Calculated properties

Q: What does r²SCAN give for Dy5S4 in R-3m (remark: 4f moments left out; the magnetic order is undecided)?
A: The max. atomic moment is 0.08 Bohr magnetons, the volume magnetization μ_0M is 0.03 T and the absolute DOS spin polarization at E_F is 2 %.

Task: estimate the r2SCAN+rVV10 result for W2Ta2O11 in #166.
Answer: enthalpy of formation -2.65 eV atom⁻¹

Q: What does r²SCAN give for ordered Ge0.5Si0.5O2 in #82?
A: The enthalpy of formation is -2.36 eV atom⁻¹.

Q: What does r²SCAN give for interstitial H in CaAgIn4 in Cmcm?
A: The E_b of one added H atom is -0.66 eV, the lattice volume expansion due to a single hydrogen interstitial is 6.8 Å³ and the M_tot(host cell + one H atom) − M_tot(host cell) is 0.00 Bohr magnetons.

Q: What does r2SCAN+U give for the neutral point defect V_{Te} in FeBaTeO6 in #149 (Te-rich limit)?
A: The defect formation energy is 7.77 eV.

Task: estimate the r²SCAN result for the AlRu4Ge3 (02-21) surface in #146.
Answer: γ_surf 2.13 J/m²

Q: What does r²SCAN give for the KGdCO3F2 (010) surface in #70?
A: The γ_surf is 0.45 J/m².

Q: What does DD-RSH-CAM give for S in P3221?
A: The calculated E_gap is 3.51 eV.
As measured, S (Fddd) has a band gap of 2.6 eV (300 K).

Q: What does r²SCAN give for GaAg4Eu in #65 (remark: the magnetic order is undecided)?
A: The max. atomic moment is 6.85 Bohr magnetons, the volume magnetization μ_0M is 0.00 T, the absolute DOS spin polarization at E_F is 0.00 % and the ferromagnetic stabilization energy relative to the lowest competing magnetic order is -1 meV per magnetic atom.

Q: What does r²SCAN give for SnBa3O4 in #14?
A: The density is 5.79 g/cm³, the decomposition energy (negative if stable) is 60 meV/atom and the energy of cohesion is 5.06 eV atom⁻¹.

Q: What does r²SCAN give for the (10-11) surface of Sc3Fe7B2 in R-3m?
A: The γ_surf is 2.28 J/m².

Task: estimate the r²SCAN result for AlCu2Ca in #194.
Answer: average vacancy-set energy 1.54 eV